Within r²SCAN+U shifted to the HSE06 gap, Sr₃Mn₂PuO₉ (No. 12) is found to have a refractive index at a wavelength of 589 nm of 2.16.
Rb₂AgBrF₃ (No. 38) was studied in r²SCAN shifted to the HSE06 gap, where its refractive index at a wavelength of 589 nm equals 1.05.
Within r²SCAN+U shifted to the HSE06 gap, KUCl₄ (No. 15) is found to have a refractive index at a wavelength of 589 nm of 1.46.
Na2CaHgF8 (P2/m) was studied in r²SCAN shifted to the HSE06 gap, where its refractive index at a wavelength of 589 nm equals 1.39.
Within r²SCAN shifted to the HSE06 gap, Bi₆CrO₁₂ (No. 148) is found to have a refractive index at a wavelength of 589 nm of 1.86.
Within r²SCAN shifted to the HSE06 gap, La₂CdRhO₆ (No. 14) is found to have a refractive index at a wavelength of 589 nm of 1.27.
Within r²SCAN+U+rVV10 shifted to the HSE06 gap, CsAgCo2Cl8 (P1) is found to have a refractive index at a wavelength of 589 nm of 0.86 and a 589 nm absorption coefficient due to k-conserving transitions of 35 per μm.
CaY₃Ti₄O₁₂ (No. 1) was studied in r²SCAN+U shifted to the HSE06 gap, where its refractive index at a wavelength of 589 nm equals 2.00.
Within r²SCAN+U+rVV10 shifted to the HSE06 gap, Tl2Ni(SeO3)2 (C2/m) is found to have a refractive index n for 589 nm light polarised at 3° to the c axis of 2.04, an index of refraction along b at a wavelength of 589 nm of 2.14 and a refractive index along a* (λ = 589 nm) of 2.17.
La(SeO₃)₂ (No. 14) was studied in r²SCAN shifted to the HSE06 gap, where its refractive index at a wavelength of 589 nm equals 1.51.
FeV4O12 (P1) was studied in r²SCAN+U shifted to the HSE06 gap, where its refractive index at 589 nm in a direction 13° from the a axis equals 2.15, its n (λ = 589 nm, E at 40° to b) equals 2.21 and its refractive index n for 589 nm light polarised at 43° to the c axis equals 2.38.
CaV3O5 (P21/m) was studied in r²SCAN+U shifted to the HSE06 gap, where its refractive index at a wavelength of 589 nm equals 1.46.
RbFeH₄ (No. 12) was studied in r²SCAN shifted to the HSE06 gap, where its refractive index at a wavelength of 589 nm equals 1.75.
Rb2PdAuO4 (Amm2) was studied in r²SCAN shifted to the HSE06 gap, where its refractive index at a wavelength of 589 nm equals 1.27.
Ba₂AgUO₆ (No. 12) was studied in r²SCAN shifted to the HSE06 gap, where its refractive index at a wavelength of 589 nm equals 1.44.
CrNpCl₆ (No. 12) was studied in r²SCAN+U+rVV10 shifted to the HSE06 gap, where its refractive index at a wavelength of 589 nm equals 1.37.
Cs₂CuAuBr₂Cl₄ (No. 139) was studied in r²SCAN+rVV10 shifted to the HSE06 gap, where its refractive index at a wavelength of 589 nm equals 1.41.
Within r²SCAN shifted to the HSE06 gap, LaCeH₂S₂ (No. 187) is found to have an ordinary index n_o at 589 nm (E ⊥ c) of 2.52 and a refractive index along the c axis at 589 nm of 2.42.
Within r²SCAN+rVV10 shifted to the HSE06 gap, NaSeBr₄ (No. 2) is found to have a refractive index at a wavelength of 589 nm of 2.08.
Within r²SCAN shifted to the HSE06 gap, K₃Sr(PO₄)₂ (No. 12) is found to have a refractive index at a wavelength of 589 nm of 1.38.
Ca₂SnSe₃ (No. 71) was studied in r²SCAN+rVV10 shifted to the HSE06 gap, where its refractive index at a wavelength of 589 nm equals 3.20.
Within r²SCAN+rVV10 shifted to the HSE06 gap, Rb₈Br₄Cl₃ (No. 12) is found to have a refractive index at 589 nm in a direction 19° from the a axis of 1.30, an index of refraction along b at a wavelength of 589 nm of 1.34 and a refractive index n for 589 nm light polarised at 26° to the c axis of 1.54.
(C6H6O2)(C10H2N4) (P-1) was studied in r²SCAN+rVV10 shifted to the HSE06 gap, where its refractive index at a wavelength of 589 nm equals 1.44.
RuOCl2 (Immm) was studied in r²SCAN+rVV10 shifted to the HSE06 gap, where its refractive index at a wavelength of 589 nm equals 6.37.
Cs₂AgAuBr₂Cl₄ (No. 139) was studied in r²SCAN+rVV10 shifted to the HSE06 gap, where its refractive index at a wavelength of 589 nm equals 1.63.
Sr3TiMo2O9 (C2) was studied in r²SCAN+U shifted to the HSE06 gap, where its refractive index at a wavelength of 589 nm equals 1.60.